Calculated properties

When jimboite (manganese orthoborate) is calculated with r2SCAN+U (remark: the magnetic order is undecided), the largest atomic moment is 4.25 μB, the magnetisation is 0.00 T and the lead of parallel spins over the best other order is -20 meV per magnetic atom.

We ran r2SCAN+U on orthorhombic CoCsO<sub>2</sub> (Fdd2) and found that its volume is 17.9 Å³ per atom.

We ran r²SCAN on Na3Cu2SbO6 (C2/m) and found that its calculated band gap is 1.51 eV.

When hexagonal RhBaSb (P-6m2) is calculated with r²SCAN, the net magnetic moment is 0.12 μB per atom.

When monoclinic ordered BiI<sub>1.5</sub>Cl<sub>1.5</sub> (C2) is calculated with LDA, the net magnetic moment is 0.00 μB per atom.

We ran r2SCAN+rVV10 on triclinic ordered K<sub>0.5</sub>Na<sub>0.5</sub>SbS<sub>2</sub> (P1) and found that its density is 3.48 g/cm³, its energy above competing phases is 47 meV/atom and its cohesive energy is 3.29 eV/atom.

When MnNiPt (Pnma) is calculated with PBE, the formation energy is -0.28 eV per atom.

We ran G0W0 from r2SCAN, before the exciton on alpha-cesium chloride and found that its calculated band gap by G0W0, before the exciton is 8.40 eV.